Within r2SCAN+U, BaCe$_{2}$O$_{4}$ in Pnma is found to have a per-axis rms displacement of Ba atoms from equilibrium at 0 K of 0.038 angstrom, a per-axis rms displacement of Ce atoms from equilibrium at 0 K of 0.033 angstrom and a per-axis rms displacement of O atoms from equilibrium at 0 K of 0.064 angstrom.
Within r2SCAN, zinc dihydroxide in P2$_{1}$2$_{1}$2$_{1}$ is found to have a maximum thickness-shear electromechanical coupling coefficient k² of 6.3 %, a highest e$_{31}$,f under substrate clamping of 0.32 C/m² and a max. energy harvesting FoM of 2.2 GPa.
Within r2SCAN, Sc$_{3}$Mg$_{4}$Al in Immm is found to have a relative increase in electrical resistivity with temperature at room temperature of 0.37 % per K, a ρ(77 K) of 4.0 μΩ-cm, a lowest 8 nm nanowire resistivity among the three axes at room temperature of 41 μΩ-cm, an electronic mean free path λ at room temperature weighted by contribution to the current of 7.2 nm, a Drude scattering time τ at room temperature of 16 fs and an electronic thermal conductivity κ$_{e}$ at room temperature estimated using the Wiedemann-Franz law of 26 W m⁻¹ K⁻¹.
Within r2SCAN, ZnTaO$_{3}$F in P$\bar{1}$ (remark: without LO-TO splitting) is found to have a highest optical phonon frequency at Γ of 949 1/cm.
spinel Lu$_{2}$CdSe$_{4}$ was studied in r2SCAN+rVV10 and r2SCAN, where its centre of the most intense infrared absorption band equals 136 1/cm, its intensity of the strongest infrared line equals 1015 km/mol, its ΣI_IR equals 1559 km/mol and its highest LO frequency of the IR-active modes equals 223 1/cm.
Conduction-band electrons in thorium(IV) selenide in Pnma was studied in r2SCAN + SOC (remark: The undoped crystal's own electrons and holes change the coefficient by 10 μV/K or more up to 10¹⁸ per cm³ at 900 K, and the second set's often at heavier doping and lower temperature too. Those values hang on the gap, and on giving electrons and holes the same relaxation time. r2SCAN usually makes a gap too narrow. HSE06 gives these bands a gap of 1.03 eV), where its Seebeck coefficient at room temperature and a carrier concentration of 1e+18 cm⁻³ equals -464 μV K⁻¹, its Seebeck coefficient at room temperature and a carrier concentration of 1e+19 cm⁻³ equals -268 μV K⁻¹, its Seebeck coefficient at room temperature and a carrier concentration of 1e+20 cm⁻³ equals -98 μV K⁻¹ and its Seebeck coefficient at room temperature and a carrier concentration of 1e+21 cm⁻³ equals -19 μV K⁻¹.
sodium ozonide in Imm2 was studied in r2SCAN and HSE06, where its elastic constant C$_{11}$ equals 35.4 GPa, its elastic constant C$_{12}$ equals 27.2 GPa, its elastic constant C$_{13}$ equals 17.3 GPa, its elastic constant C$_{22}$ equals 88.9 GPa, its elastic constant C$_{23}$ equals 21.9 GPa and its elastic constant C$_{33}$ equals 36.5 GPa.
AsP$_{3}$ in Pm (calculated at 300 K) was studied in r2SCAN+rVV10, where its a-axis lattice thermal conductivity of a single 100 nm grain equals 5.8 W m⁻¹ K⁻¹, its lattice thermal conductivity along the b axis within a single 100 nm grain equals 14 W m⁻¹ K⁻¹ and its intragranular κ$_{lat}$ along the c axis (grain size 100 nm) equals 3.8 W m⁻¹ K⁻¹.
Sn3Ge in P-4m2 (at 300 K) was studied in r2SCAN, where its cutoff frequency for 50% of the phonon heat transport equals 34 1/cm and its cutoff frequency for 90% of the phonon heat transport equals 78 1/cm.
TaO$_{2}$I in Cmcm was studied in r2SCAN+rVV10, where its per-axis rms displacement of Ta atoms from equilibrium at 0 K equals 0.028 angstrom, its per-axis rms displacement of O atoms from equilibrium at 0 K equals 0.057 angstrom and its per-axis rms displacement of I atoms from equilibrium at 0 K equals 0.040 angstrom.
Within r2SCAN + SOC, Ca3AsBr3 in Pm-3m is found to have an intrinsic σ/τ at 900 K of 6.3e-05 ×10¹⁸ per Ω m s.
Free holes in YBi(AsO$_{4}$)$_{2}$ in I$\bar{4}$m2 was studied in HSE06 + SOC, where its Seebeck coefficient at room temperature and a carrier concentration of 1e+18 cm⁻³ equals 569 μV K⁻¹, its Seebeck coefficient at room temperature and a carrier concentration of 1e+19 cm⁻³ equals 372 μV K⁻¹, its Seebeck coefficient at room temperature and a carrier concentration of 1e+20 cm⁻³ equals 188 μV K⁻¹ and its Seebeck coefficient at room temperature and a carrier concentration of 1e+21 cm⁻³ equals 44 μV K⁻¹.